## orthorhombic Sn2Ca5As6 [Pbam, #55]
r2SCAN results
density: 4.38 g/cm³
energy above competing phases: 10 meV/atom
cohesive energy: 3.65 eV/atom

## hexagonal ZnRa2TeO6 [P63mc, #186]
r2SCAN results
density: 8.29 g/cm³
energy above competing phases: 13 meV/atom
cohesive energy: 4.50 eV/atom

## tetragonal Sn8In7Sc5 [I4/m, #87]
r2SCAN results
density: 7.01 g/cm³
cohesive energy: 3.47 eV/atom
states at Fermi level: 0.375 per eV per atom

## trigonal Sc6Tl2N3S2 [P-3m1, #164]
r2SCAN results
density: 6.23 g/cm³
energy above competing phases: 61 meV/atom
cohesive energy: 5.40 eV/atom
states at Fermi level: 0.35 per eV per atom

## orthorhombic ordered RhGe0.5Si0.5 [Pmc21, #26]
r2SCAN results
density: 8.87 g/cm³
energy above competing phases: 23 meV/atom
cohesive energy: 5.54 eV/atom
states at Fermi level: 0.38 per eV per atom

## TaWMo [I4mm]
r2SCAN results
density: 15.58 g/cm³
energy above competing phases: 7 meV/atom
cohesive energy: 7.32 eV/atom
states at Fermi level: 0.36 per eV per atom

## monoclinic K3Zn2O2H2F5 [C2, #5]
r2SCAN results
density: 3.65 g/cm³
energy above competing phases: 45 meV/atom
cohesive energy: 3.70 eV/atom

## monoclinic IrCo3 [P21/m, #11]
r2SCAN results
density: 12.92 g/cm³
energy above competing phases: 41 meV/atom
cohesive energy: 5.29 eV/atom
states at Fermi level: 0.80 per eV per atom

## NbAg [P4/nmm]
r2SCAN results
density: 9.29 g/cm³
energy above competing phases: 258 meV/atom
cohesive energy: 4.38 eV/atom
states at Fermi level: 0.76 per eV per atom

## rhombohedral NbY3O7 [R-3m, #166]
r2SCAN results
density: 5.46 g/cm³
cohesive energy: 7.01 eV/atom

## δ-Ga2O3
r2SCAN results
density: 6.26 g/cm³
energy above competing phases: 34 meV/atom
cohesive energy: 4.89 eV/atom
experimental value: Ga2O3 (C2/m): cohesive energy = 4.94 eV per atom (heats of formation); Ga2O3 (alpha, R-3c): density = 6.44 g/cm³

## tetragonal Ga4In4Zn5S17 [I-4, #82]
r2SCAN+rVV10 results
density: 4.06 g/cm³
energy above competing phases: 46 meV/atom
cohesive energy: 3.61 eV/atom

## orthorhombic In5Rh6Ta [Cmmm, #65]
r2SCAN results
density: 11.59 g/cm³
energy above competing phases: 4 meV/atom
cohesive energy: 4.92 eV/atom
states at Fermi level: 0.35 per eV per atom

## mitrofanovite Pt3Te4 [R-3m]
r2SCAN+rVV10 results
density: 10.97 g/cm³
energy above competing phases: -6 meV/atom
cohesive energy: 4.46 eV/atom
states at Fermi level: 0.29 per eV per atom

## triclinic Ba3O7Te2 [P-1, #2]
r2SCAN results
density: 5.10 g/cm³
energy above competing phases: 76 meV/atom
cohesive energy: 4.73 eV/atom

## tetragonal RuSrO4 [I41/amd, #141]
r2SCAN results
density: 4.21 g/cm³
energy above competing phases: 28 meV/atom
cohesive energy: 5.02 eV/atom

## Ag7Au11In2 [Pmm2]
r2SCAN results
density: 14.74 g/cm³
energy above competing phases: 7 meV/atom
cohesive energy: 3.23 eV/atom
states at Fermi level: 0.26 per eV per atom

## cubic InPd2Se [Fm-3m, #225]
r2SCAN results
density: 9.63 g/cm³
cohesive energy: 3.53 eV/atom
states at Fermi level: 0.763 per eV per atom

## Zr3Co4Si4 [Immm]
LDA results
density: 6.99 g/cm³
energy above competing phases: 15 meV/atom
states at Fermi level: 0.74 per eV per atom

## chalcopyrite ZnGeAs2 [I-42d]
r2SCAN results
density: 5.30 g/cm³
energy above competing phases: -61 meV/atom
cohesive energy: 3.00 eV/atom
experimental value: density = 5.26 g/cm³ (298 K, pycnometry)

## triclinic V5TaAl4Ga3Zn10CuN24 [P1, #1]
r2SCAN results
density: 5.49 g/cm³
energy above competing phases: 35 meV/atom
cohesive energy: 4.68 eV/atom

## orthorhombic Rh3ErGe2 [Imma, #74]
r2SCAN results
density: 10.39 g/cm³
energy above competing phases: 18 meV/atom
states at Fermi level: 0.13 per eV per atom

## hexagonal Zr2NaN3 [P63/mmc, #194]
r2SCAN results
density: 5.27 g/cm³
energy above competing phases: 9 meV/atom
cohesive energy: 6.06 eV/atom

## VP2O7 [P-1]
r2SCAN+U results
density: 2.97 g/cm³
energy above competing phases: -13 meV/atom

## RbReO4 [Pbcn]
r2SCAN+rVV10 results
density: 4.86 g/cm³
energy above competing phases: 26 meV/atom
cohesive energy: 5.40 eV/atom
experimental value: RbReO4 (H0_4, I41/a): density = 4.99 g/cm³

## orthorhombic Ga2Zn2Ni3Co2Ge2 [Immm, #71]
r2SCAN results
density: 8.43 g/cm³
cohesive energy: 3.81 eV/atom
states at Fermi level: 0.269 per eV per atom

## cubic IrAgO3 [Fd-3m, #227]
r2SCAN results
density: 9.06 g/cm³
energy above competing phases: 31 meV/atom
cohesive energy: 4.31 eV/atom
states at Fermi level: 0.44 per eV per atom

## orthorhombic Nb6Ca5RbO19 [Pmc21, #26]
r2SCAN results
density: 4.63 g/cm³
energy above competing phases: 20 meV/atom
cohesive energy: 6.42 eV/atom
states at Fermi level: 0.15 per eV per atom

## cubic Mg [Fd-3m, #227]
PBEsol results
density: 1.73 g/cm³
energy above competing phases: 76 meV/atom
states at Fermi level: 0.40 per eV per atom
experimental value: Mg (HCP, P63/mmc): density = 1.74 g/cm³ (298 K)

## monoclinic GaCsTe2 [C2/c, #15]
r2SCAN results
density: 4.73 g/cm³
energy above competing phases: -56 meV/atom
cohesive energy: 2.92 eV/atom

## hexagonal B3C3N2 [P-6m2, #187]
r2SCAN results
density: 2.05 g/cm³
energy above competing phases: 121 meV/atom
cohesive energy: 6.95 eV/atom

## orthorhombic HfLa2O5 [Pnma, #62]
r2SCAN results
density: 7.16 g/cm³
energy above competing phases: 27 meV/atom
cohesive energy: 7.32 eV/atom